First-principles data

Compound; Symmetry; System; Functional; Result; measured
TiP; Fm3̄m, cubic; on the lattice of ScP; DFT-PBEsol; "elastic constant C44 48.95 GPa; Poisson's ratio (Hill average) 0.162; longitudinal speed of sound in a polycrystal 6.085 km/s; transverse speed of sound in a polycrystal 3.863 km/s; elastic Debye temperature 481.6 K"; -
KNi₂S₂; I4/mmm, tetragonal; -; SevenNet-l3i5 (machine-learned potential); "elastic constant C44 3.35 GPa; Poisson's ratio (Hill average) 0.333; longitudinal speed of sound in a polycrystal 2.666 km/s; transverse speed of sound in a polycrystal 1.335 km/s; elastic Debye temperature 168.7 K"; -
NaLaTi₂O₆; P4/mmm, tetragonal; -; SevenNet-0 (machine-learned potential); "elastic constant C44 72.64 GPa; Poisson's ratio (Hill average) 0.292; longitudinal speed of sound in a polycrystal 7.615 km/s; transverse speed of sound in a polycrystal 4.126 km/s; elastic Debye temperature 599.2 K"; -
Cu₄TeSe₅; I4/m, tetragonal; -; MACE-MPA-0 (machine-learned potential); "elastic constant C44 21.03 GPa; Poisson's ratio (Hill average) 0.341; longitudinal speed of sound in a polycrystal 4.059 km/s; transverse speed of sound in a polycrystal 1.994 km/s; elastic Debye temperature 249.9 K"; -
TiCo₅Al₄; P4/mmm, tetragonal; -; SevenNet-l3i5 (machine-learned potential); "elastic constant C44 94.03 GPa; Poisson's ratio (Hill average) 0.316; longitudinal speed of sound in a polycrystal 6.487 km/s; transverse speed of sound in a polycrystal 3.364 km/s; elastic Debye temperature 490.4 K"; -
WIr₈; I4/mmm, tetragonal; -; PET-OMat-S (machine-learned potential); "elastic constant C44 251.6 GPa; Poisson's ratio (Hill average) 0.242; longitudinal speed of sound in a polycrystal 5.250 km/s; transverse speed of sound in a polycrystal 3.064 km/s; elastic Debye temperature 413.2 K"; -
LaZrN₂; P4/mmm, tetragonal; -; PET-OMat-S (machine-learned potential); "elastic constant C44 98.33 GPa; Poisson's ratio (Hill average) 0.254; longitudinal speed of sound in a polycrystal 6.519 km/s; transverse speed of sound in a polycrystal 3.742 km/s; elastic Debye temperature 499.0 K"; -
W₄Mn₃; R3̄m, rhombohedral; -; SevenNet-0 (machine-learned potential); "elastic constant C44 23.89 GPa; Poisson's ratio (Hill average) 0.439; longitudinal speed of sound in a polycrystal 4.265 km/s; transverse speed of sound in a polycrystal 1.405 km/s; elastic Debye temperature 194.8 K"; -
Ni₄PtAl₅; P4/mmm, tetragonal; -; PET-OMat-S (machine-learned potential); "elastic constant C44 105.7 GPa; Poisson's ratio (Hill average) 0.332; longitudinal speed of sound in a polycrystal 5.733 km/s; transverse speed of sound in a polycrystal 2.873 km/s; elastic Debye temperature 412.7 K"; -
Ta₄Pd; I4/m, tetragonal; -; PET-OMat-S (machine-learned potential); "elastic constant C44 65.42 GPa; Poisson's ratio (Hill average) 0.374; longitudinal speed of sound in a polycrystal 4.116 km/s; transverse speed of sound in a polycrystal 1.845 km/s; elastic Debye temperature 237.8 K"; -
PbMnWO₆; P312, trigonal; -; DFT-PBEsol; "elastic constant C44 41.96 GPa; largest spin moment on one atom 2.692 μB; Poisson's ratio (Hill average) 0.308; longitudinal speed of sound in a polycrystal 4.749 km/s; transverse speed of sound in a polycrystal 2.503 km/s; elastic Debye temperature 352.5 K"; -
Nb4TiC5; R-3m; -; PET-OMat-S (machine-learned potential); "elastic constant C44 185.8 GPa; Poisson's ratio (Hill average) 0.257; longitudinal speed of sound in a polycrystal 8.330 km/s; transverse speed of sound in a polycrystal 4.765 km/s; elastic Debye temperature 704.7 K"; -
CrFeB₄; P6/mmm, hexagonal; -; PET-OMat-S (machine-learned potential); "elastic constant C44 120.6 GPa; Poisson's ratio (Hill average) 0.264; longitudinal speed of sound in a polycrystal 8.781 km/s; transverse speed of sound in a polycrystal 4.971 km/s; elastic Debye temperature 843.4 K"; -
TaW₆Mo; P4/mmm, tetragonal; -; SevenNet-0 (machine-learned potential); "elastic constant C44 4.80 GPa; Poisson's ratio (Hill average) 0.471; longitudinal speed of sound in a polycrystal 4.267 km/s; transverse speed of sound in a polycrystal 1.000 km/s; elastic Debye temperature 133.9 K"; -
CuHfN₂; I4₁/amd, tetragonal; -; PET-MAD-S 1.6 (machine-learned potential); "elastic constant C44 85.67 GPa; Poisson's ratio (Hill average) 0.293; longitudinal speed of sound in a polycrystal 5.762 km/s; transverse speed of sound in a polycrystal 3.117 km/s; elastic Debye temperature 462.3 K"; -
Ba₃CaSe₄; P4/mmm, tetragonal; -; PET-OMat-S (machine-learned potential); "elastic constant C44 16.38 GPa; Poisson's ratio (Hill average) 0.251; longitudinal speed of sound in a polycrystal 3.819 km/s; transverse speed of sound in a polycrystal 2.202 km/s; elastic Debye temperature 222.5 K"; -
MgHg2ZnTe4; R3m; -; MACE-MPA-0 (machine-learned potential); "elastic constant C44 12.11 GPa; Poisson's ratio (Hill average) 0.322; longitudinal speed of sound in a polycrystal 3.028 km/s; transverse speed of sound in a polycrystal 1.552 km/s; elastic Debye temperature 158.8 K"; -
LuCr₄C₄; I4/m, tetragonal; -; SevenNet-0 (machine-learned potential); "elastic constant C44 73.01 GPa; Poisson's ratio (Hill average) 0.328; longitudinal speed of sound in a polycrystal 5.762 km/s; transverse speed of sound in a polycrystal 2.919 km/s; elastic Debye temperature 445.6 K"; -
Hf3Si3N8; R3; -; PET-OMat-S (machine-learned potential); "elastic constant C44 86.27 GPa; Poisson's ratio (Hill average) 0.291; longitudinal speed of sound in a polycrystal 6.037 km/s; transverse speed of sound in a polycrystal 3.275 km/s; elastic Debye temperature 477.3 K"; -
Co₂VSi₂; I4/mmm, tetragonal; on the lattice of Co2ZrSi2; PET-OMat-S (machine-learned potential); "elastic constant C44 33.41 GPa; Poisson's ratio (Hill average) 0.315; longitudinal speed of sound in a polycrystal 5.771 km/s; transverse speed of sound in a polycrystal 3.001 km/s; elastic Debye temperature 419.2 K"; -
ErSb₂O₄Cl; P4/mmm, tetragonal; -; MACE-MPA-0 (machine-learned potential); "elastic constant C44 26.56 GPa; Poisson's ratio (Hill average) 0.284; longitudinal speed of sound in a polycrystal 4.655 km/s; transverse speed of sound in a polycrystal 2.555 km/s; elastic Debye temperature 340.8 K"; -
Mg₂Sc₂Au; I4/mmm, tetragonal; -; PET-OMat-S (machine-learned potential); "elastic constant C44 46.23 GPa; Poisson's ratio (Hill average) 0.297; longitudinal speed of sound in a polycrystal 4.109 km/s; transverse speed of sound in a polycrystal 2.206 km/s; elastic Debye temperature 261.9 K"; -
Pt₃AuAs₈; R3̄, rhombohedral; -; PET-MAD-S 1.6 (machine-learned potential); "elastic constant C44 78.83 GPa; Poisson's ratio (Hill average) 0.253; longitudinal speed of sound in a polycrystal 4.550 km/s; transverse speed of sound in a polycrystal 2.617 km/s; elastic Debye temperature 325.9 K"; -
ZrPt₅Co₂; I4/mmm, tetragonal; -; EAM (force field); "elastic constant C44 49.09 GPa; Poisson's ratio (Hill average) 0.402; longitudinal speed of sound in a polycrystal 3.957 km/s; transverse speed of sound in a polycrystal 1.605 km/s; elastic Debye temperature 219.7 K"; -
UIr₃; Pm3̄m, cubic; -; hybrid DFT (HSE06); "elastic constant C44 157.8 GPa; Poisson's ratio (Hill average) 0.290; longitudinal speed of sound in a polycrystal 4.954 km/s; transverse speed of sound in a polycrystal 2.695 km/s; elastic Debye temperature 355.3 K"; Debye temperature 293 K (AuCu3 type, polycrystal, calorimetric, low-temperature specific heat)
Ni₄CoAl₅; P4/mmm, tetragonal; -; PET-OMat-S (machine-learned potential); "elastic constant C44 123.2 GPa; Poisson's ratio (Hill average) 0.299; longitudinal speed of sound in a polycrystal 6.595 km/s; transverse speed of sound in a polycrystal 3.529 km/s; elastic Debye temperature 513.3 K"; -
ZrNbPd₁₂Sb₂; I4/mmm, tetragonal; -; PET-OMat-S (machine-learned potential); "elastic constant C44 65.94 GPa; Poisson's ratio (Hill average) 0.352; longitudinal speed of sound in a polycrystal 4.487 km/s; transverse speed of sound in a polycrystal 2.145 km/s; elastic Debye temperature 282.9 K"; -
CaBiSbB₂O₇; R3, rhombohedral; -; MACE-MPA-0 (machine-learned potential); "elastic constant C44 31.54 GPa; Poisson's ratio (Hill average) 0.409; longitudinal speed of sound in a polycrystal 4.622 km/s; transverse speed of sound in a polycrystal 1.811 km/s; elastic Debye temperature 259.9 K"; -
SrLa₄Mg; P4/mmm, tetragonal; -; MACE-MPA-0 (machine-learned potential); "elastic constant C44 22.11 GPa; Poisson's ratio (Hill average) 0.226; longitudinal speed of sound in a polycrystal 3.224 km/s; transverse speed of sound in a polycrystal 1.919 km/s; elastic Debye temperature 189.1 K"; -
MoPt₅Cu₄; P4/mmm, tetragonal; -; PET-OMat-S (machine-learned potential); "elastic constant C44 94.17 GPa; Poisson's ratio (Hill average) 0.338; longitudinal speed of sound in a polycrystal 4.310 km/s; transverse speed of sound in a polycrystal 2.134 km/s; elastic Debye temperature 295.1 K"; -
SrAl₂P₂; P6₃/mmc, hexagonal; -; PET-OMAD-S+D3(BJ) (machine-learned potential); "elastic constant C44 45.76 GPa; Poisson's ratio (Hill average) 0.229; longitudinal speed of sound in a polycrystal 6.491 km/s; transverse speed of sound in a polycrystal 3.846 km/s; elastic Debye temperature 455.8 K"; -
In₃GaN₄; I4̄2m, tetragonal; -; PET-OMat-S+D3(BJ) (machine-learned potential); "elastic constant C44 92.52 GPa; Poisson's ratio (Hill average) 0.293; Vickers hardness (empirical estimate) 9.872 GPa; longitudinal speed of sound in a polycrystal 5.778 km/s; transverse speed of sound in a polycrystal 3.125 km/s; elastic Debye temperature 425.0 K"; -